Task: estimate the r2SCAN result for SrHf₂N₃ in P3̄m1.
Answer: formation energy from the elements -1.7 eV/atom

Q: What does r2SCAN0 give for Y8WSi7O28 in Cm?
A: The formation energy from the elements is -3.5 eV/atom.

Task: estimate the RPBE result for a (1 0 0) slab of TbSe₂ in P2₁/c.
Answer: E_ads(C) from RPBE 5.16 eV

Q: What does r2SCAN give for a neutral missing oxygen atom (VO) in clinoenstatite-type MgGeO₃ (O-rich growth conditions)?
A: The defect formation enthalpy ΔH_f is 3.7 eV.

Task: estimate the HSE06+D3 result for chalcopyrite CuInTe₂ (spin polarisation off).
Answer: calculated energy gap 1.2 eV
Experiment gives CuInTe2 (I-42d) a band gap of 0.96 eV.

Task: estimate the GW (G0W0 from r2SCAN) result for Sr3Si2As4 in C2/c (start: r²SCAN).
Answer: calculated energy gap 1.9 eV

Q: What does r2SCAN give for ScRhGe in Pnma?
A: The volume per atom is 17 A^3/atom.

Task: estimate the r2SCAN result for SrPbS₂ in P4/nmm.
Answer: volume per atom 27 A^3/atom

Task: estimate the r2SCAN result for MgIrSi in Pnma.
Answer: G-modulus 69 GPa and Young's modulus E 182 GPa

Q: What does r2SCAN give for Ca₄Ir₈P₇ in P2₁/m?
A: The G-modulus is 66 GPa and the Young's modulus E is 176 GPa.

Q: What does r2SCAN+rVV10 give for NiGa₁₅Bi₈P₈ in C2?
A: The magnetic moment is 0.0 Bohr magnetons per atom.

Q: What does r2SCAN+rVV10 give for NiGe₃S₈F₄₈ in C2/m?
A: The mass per unit volume is 2.92 g/cm^3, the energy above the convex hull of competing phases is 57 meV per atom and the cohesive energy of the solid is 3.42 eV/atom.